Calculated properties

With DFT-r2SCAN, we obtain for orthorhombic Sc2HfSe4 (space group Cmmm) a mean Bader charge (Sc) of 1.67 e, a mean Bader charge (Hf) of 1.91 e and a mean Bader charge (Se) of -1.31 e.
With DFT-r2SCAN, we obtain for tetragonal Ca3YIn4 (space group P4/mmm) a mean Bader charge (Ca) of 1.31 e, a mean Bader charge (Y) of 1.43 e and a mean Bader charge (In) of -1.34 e.